- Na₃Ca₂TaO₆ (sodium calcium tantalum oxide) (Fddd): HSE computed widest gap near the Fermi level 5.963 eV, computed gap between filled and empty levels 5.963 eV
- Mg-Sc compound Mg₅Sc₄ (I4/mmm): DFT-LDA energy of formation -0.03 eV per atom
- Cr-Mn-Al compound CrMnAl₂ (P4mm), (110) surface plane, 6.1 Å film: vdW-DF (remark: doubtful: it includes the strain energy of another functional's geometry) surface energy 1.61 J/m²
- Y-Ru-Co compound Y₂RuCo (P4/mmm), Fe at the Ru position, 1 in 8: GGA-PBEsol density of states within about 0.4 eV of the Fermi level 0.867 states/eV per atom, spin polarisation near the Fermi level -17.03 %, net spin moment of the cell 1.776 μB, largest spin moment on one atom 1.500 μB